Calculations on Pb2MgZnS4 (Pmm2) with LDA yield an electron effective mass of 0.31 m_e.

With LDA, we obtain for a freestanding sheet of TiSSe (remark: doubtful) a workfunction of 5.60 eV.

With r2SCAN, we obtain for ordered Mg0.2Hg0.4Zn0.4Te (Imm2) an electron effective mass of 0.08 m_e.

With PBEsol, we obtain for TbKCs2Cl6 (P4/mmm) (P4/mmm order with 67% unlike pairs) a highest spin magnetic moment among all atomic sites of 5.844 Bohr magnetons.

With TM, we obtain for Ag3Pt6Ir (P3m1) (remark: doubtful: it includes the strain energy of another functional's geometry) a heat of formation of 0.06 eV/atom.

Calculations on GdCu2 (Imma) (+1.5% biaxial strain in the (001) plane) with r2SCAN yield a magnetic moment of 2.48 Bohr magnetons per atom.

With LDA, we obtain for MoIr3 (P63/mmc) (+1.5% uniaxial strain along [1-100]) an electronic density of states near the Fermi level (within about 0.2 eV) of 0.614 states/eV per atom.

Calculations on Ta2MnSe4 (C2/m) with PBEsol yield a magnetic moment of 0.64 Bohr magnetons per atom.